Relaxed structures from a DFT study of the aqueous equilibrium [Cd(C2H7NO)(H2O)4]²⁺ + H2O ⇌ [Cd(C2H7NO)(OH)(H2O)4]⁺ + H⁺; ligand, in any protonation state: ethanolamine

They can include metastable forms and fragments. Learned potentials proposed many of the starting structures.

A dissolved species (2 C, 1 Cd, 16 H, 1 N and 6 O atoms, charge +1, singlet), relaxed in B3LYP-D4 in a continuum of water:
26
pbc="F F F"
Cd -0.6 -0.639 -0.391
N 1.164 0.854 -0.709
C 1.725 1.575 0.455
C 0.706 2.457 1.168
O -0.309 1.742 1.863
H 0.847 1.532 -1.409
H 1.906 0.318 -1.164
H 2.13 0.831 1.157
H 2.562 2.222 0.137
H 1.251 3.068 1.905
H 0.245 3.151 0.441
O -2.12 0.836 0.252
O 0.879 -2.515 -0.737
O -2.156 -2.451 -0.203
O 0.058 -0.956 1.952
O -1.042 -0.807 -2.748
H -2.34 1.402 -0.502
H -1.065 1.502 1.223
H 1.562 -2.536 -0.047
H 1.371 -2.431 -1.569
H -1.736 -3.251 0.152
H -2.865 -2.239 0.426
H -0.003 0.006 2.177
H -0.653 -1.384 2.454
H -1.249 -1.72 -3.004
H -0.268 -0.566 -3.283

A dissolved species (2 C, 1 Cd, 14 H, 1 N and 5 O atoms, charge +1, singlet), relaxed in B3LYP-D4 in a continuum of water:
23
pbc="F F F"
Cd -0.068 -0.456 1.104
N 0.99 0.872 -0.433
C 0.606 0.759 -1.861
C -0.887 0.953 -2.108
O -1.702 -0.128 -1.663
H 1.996 0.71 -0.341
H 0.839 1.834 -0.115
H 0.915 -0.233 -2.221
H 1.148 1.514 -2.454
H -1.224 1.896 -1.64
H -1.032 1.055 -3.195
O -2.191 -0.052 0.906
O 0.586 0.836 3.003
O 0.891 -2.146 2.342
O -0.362 -2.24 -0.536
H -1.991 0.015 -0.706
H -2.394 0.8 1.32
H 1.412 1.321 2.837
H -0.071 1.525 3.197
H 1.612 -1.838 2.916
H 1.277 -2.852 1.797
H -0.829 -1.665 -1.189
H 0.477 -2.48 -0.96

A dissolved species (2 C, 1 Cd, 12 H, 1 N and 4 O atoms, charge +1, singlet), relaxed in B3LYP-D4 in a continuum of water:
20
pbc="F F F"
Cd -0.854 -0.364 -0.755
N 0.281 -0.634 1.176
C 1.097 0.561 1.483
C 0.27 1.827 1.361
O -0.214 1.92 0.013
H 0.877 -1.462 1.099
H -0.375 -0.823 1.939
H 1.518 0.505 2.499
H 1.933 0.592 0.768
H -0.581 1.8 2.063
H 0.897 2.7 1.601
O -2.656 -0.064 -1.801
O 1.038 -0.096 -2.173
O -0.707 -2.712 -1.362
H -3.011 0.801 -1.55
H 1.29 -0.931 -2.6
H -0.131 -3.21 -0.759
H -0.925 2.577 -0.037
H -1.569 -3.156 -1.306
H 1.819 0.169 -1.66

A dissolved species (2 C, 1 Cd, 10 H, 1 N and 3 O atoms, charge +1, singlet), relaxed in B3LYP-D4 in a continuum of water:
17
pbc="F F F"
Cd 0.036 1.388 -0.516
N 0.778 -0.592 -1.212
C 0.48 -1.63 -0.198
C 0.87 -1.157 1.19
O 0.136 0.048 1.472
H 0.34 -0.829 -2.106
H 1.786 -0.542 -1.389
H 1.015 -2.566 -0.423
H -0.6 -1.834 -0.233
H 0.618 -1.932 1.929
H 1.952 -0.952 1.242
O -2.258 0.855 -0.783
O 0.257 3.451 -0.44
H 0.499 0.485 2.258
H -2.601 0.368 -0.015
H -2.828 1.638 -0.859
H -0.48 3.8 0.084

A dissolved species (2 C, 1 Cd, 16 H, 1 N and 6 O atoms, charge +1, singlet), relaxed in B3LYP-D4 in a continuum of water:
26
pbc="F F F"
Cd -0.574 -0.641 -0.378
N 1.186 0.86 -0.685
C 1.732 1.59 0.481
C 0.699 2.467 1.182
O -0.316 1.747 1.873
H 0.869 1.531 -1.391
H 1.936 0.327 -1.13
H 2.137 0.853 1.19
H 2.566 2.242 0.167
H 1.234 3.086 1.921
H 0.239 3.154 0.448
O -2.107 0.828 0.25
O 0.89 -2.522 -0.719
O -2.137 -2.453 -0.205
O 0.07 -0.95 1.967
O -1.032 -0.785 -2.735
H -2.32 1.395 -0.506
H -1.065 1.5 1.228
H 1.748 -2.372 -0.29
H 1.099 -2.641 -1.659
H -1.723 -3.249 0.167
H -2.859 -2.236 0.406
H 0 0.012 2.193
H -0.641 -1.384 2.463
H -1.4 -1.655 -2.962
H -0.231 -0.705 -3.277

A dissolved species with 12 outer waters (2 C, 1 Cd, 40 H, 1 N and 18 O atoms, charge +1, singlet), relaxed in B3LYP-D4 in a continuum of water:
62
pbc="F F F"
Cd -0.37 -0.18 0.818
N 1.319 1.433 0.678
C 1.725 2.203 1.872
C 0.618 3.1 2.416
O -0.472 2.402 3.008
H 1.062 2.085 -0.071
H 2.125 0.913 0.326
H 2.051 1.498 2.651
H 2.587 2.852 1.635
H 1.06 3.747 3.19
H 0.248 3.758 1.609
O -1.989 1.317 1.22
O 1.448 -1.787 0.743
O -1.836 -2.021 1.117
O -0.077 -0.272 3.3
O -0.654 -0.593 -1.491
H -2.151 1.867 0.433
H -1.106 2.078 2.281
H 1.964 -1.641 1.573
H 2.028 -1.526 -0.023
H -1.321 -2.85 0.996
H -2.12 -1.998 2.059
H -0.177 0.703 3.432
H -0.915 -0.685 3.616
H -0.525 -1.55 -1.738
H 0.06 -0.09 -1.966
O -0.307 -3.182 -2.179
H 0.592 -3.219 -2.573
H -0.217 -3.623 -1.305
O 1.271 0.674 -5.397
H 2.104 0.319 -5.746
H 0.594 0.055 -5.713
O -2.291 2.845 -1.272
H -2.608 2.052 -1.777
H -2.946 3.541 -1.429
O -0.035 -3.992 0.455
H 0.267 -4.809 0.877
H 0.657 -3.302 0.628
O -3.995 0.583 2.665
H -4.206 1.321 3.255
H -3.239 0.92 2.064
O 2.438 -1.32 3.248
H 3.07 -0.588 3.313
H 1.555 -0.909 3.414
O -2.543 -1.405 3.704
H -2.966 -1.899 4.421
H -3.173 -0.677 3.439
O 0.373 3.241 -1.655
H -0.611 3.176 -1.565
H 0.542 4.072 -2.123
O 1.291 0.867 -2.643
H 1.283 0.83 -3.627
H 1.009 1.777 -2.381
O 2.881 -1.047 -1.414
H 2.759 -1.783 -2.053
H 2.38 -0.3 -1.812
O -2.96 0.49 -2.434
H -2.135 0.026 -2.136
H -2.928 0.467 -3.402
O 2.311 -3.129 -3.224
H 2.377 -2.882 -4.161
H 2.82 -3.951 -3.147

A dissolved species with 12 outer waters (2 C, 1 Cd, 36 H, 1 N and 16 O atoms, charge +1, singlet), relaxed in B3LYP-D4 in a continuum of water:
56
pbc="F F F"
Cd 0.057 -0.629 0.171
N 0.297 -0.721 2.423
C 0.991 0.475 2.934
C 0.493 1.729 2.234
O 0.716 1.591 0.828
H 0.809 -1.57 2.673
H -0.651 -0.804 2.816
H 0.847 0.591 4.021
H 2.067 0.354 2.745
H -0.584 1.875 2.43
H 1.037 2.606 2.622
O -1.765 -0.575 -0.978
O 1.877 -0.534 -1.283
O 0.458 -3.003 0.014
H -2.145 0.327 -0.928
H 1.829 -1.373 -1.797
H 0.625 -3.148 -0.945
H 0.227 2.311 0.342
H -0.352 -3.524 0.26
H 2.69 -0.592 -0.709
O 0.542 3.726 -2.902
H 0.808 2.79 -3.082
H 1.372 4.226 -2.881
O -2.63 -0.982 3.077
H -2.887 -1.646 3.732
H -2.912 -1.36 2.208
O -0.84 -1.008 -3.422
H -0.238 -0.248 -3.553
H -1.242 -0.84 -2.514
O 3.855 -0.774 0.501
H 4.722 -1.05 0.168
H 3.49 -1.565 0.975
O -3.25 -1.99 0.589
H -4.167 -1.999 0.279
H -2.717 -1.424 -0.078
O 1.136 1.095 -3.368
H 1.787 0.994 -4.08
H 1.522 0.616 -2.596
O 2.594 -2.871 1.717
H 3.084 -3.706 1.765
H 1.845 -3.039 1.095
O 1.032 -2.774 -2.638
H 0.312 -2.209 -3.038
H 1.382 -3.331 -3.348
O -2.927 2.036 -0.764
H -3.405 2.071 0.078
H -2.135 2.613 -0.631
O -0.632 3.482 -0.463
H -0.653 4.34 0.023
H -0.199 3.652 -1.339
O -0.739 5.788 1.039
H -1.23 6.517 0.629
H 0.135 6.163 1.233
O -1.794 -4.254 0.808
H -2.422 -3.491 0.71
H -2.116 -4.933 0.196

A dissolved species with 12 outer waters (2 C, 1 Cd, 42 H, 1 N and 19 O atoms, charge +1, singlet), relaxed in B3LYP-D4 in a continuum of water:
65
pbc="F F F"
Cd 0.296 -0.787 0.041
N -1.967 -1.34 0.131
C -2.799 -0.717 1.181
C -3.05 0.765 0.938
O -1.87 1.568 0.986
H -1.972 -2.355 0.25
H -2.386 -1.161 -0.789
H -2.302 -0.861 2.153
H -3.786 -1.208 1.237
H -3.551 0.907 -0.034
H -3.726 1.135 1.722
O -0.334 1.065 -1.11
O 2.604 -0.317 -0.1
O -0.592 -0.034 -3.537
O 0.645 -2.578 1.725
O 0.953 -2.653 -1.235
O 0.385 0.582 2.073
H -1.324 1.442 0.146
H 0.357 1.752 -1.098
H 2.708 0.607 0.248
H 2.901 -0.319 -1.049
H -1.523 -0.319 -3.448
H -0.405 0.383 -2.645
H 1.625 -2.681 1.702
H 0.458 -2.223 2.622
H 0.324 -3.378 -1.038
H 0.995 -2.526 -2.213
H -0.506 0.992 1.974
H 0.369 0.028 2.889
O 1.281 3.522 -0.975
H 0.414 4.006 -0.997
H 1.818 3.905 -1.683
O -0.759 -4.348 0.165
H -0.281 -3.86 0.876
H -0.56 -5.285 0.313
O 3.373 -2.278 1.601
H 3.238 -1.561 0.929
H 4.058 -2.864 1.244
O -2.384 2.366 -2.225
H -2.159 2.511 -3.156
H -1.596 1.876 -1.843
O -1.198 4.671 -1.017
H -1.697 3.955 -1.469
H -1.491 4.607 -0.077
O 3.367 -0.466 -2.69
H 2.661 -0.961 -3.172
H 3.419 0.395 -3.132
O 3.283 -1.315 4.181
H 3.708 -1.944 4.783
H 3.416 -1.689 3.277
O 2.476 2.115 1.097
H 1.723 1.694 1.57
H 2.054 2.681 0.412
O 1.277 -1.864 -3.795
H 1.25 -2.344 -4.635
H 0.52 -1.207 -3.802
O 0.577 -1.21 4.122
H 1.552 -1.26 4.305
H 0.124 -1.252 4.977
O -3.27 -0.338 -2.605
H -4.09 -0.456 -3.108
H -3.192 0.63 -2.459
O -2.054 4.198 1.58
H -1.387 4.382 2.258
H -2.002 3.219 1.426
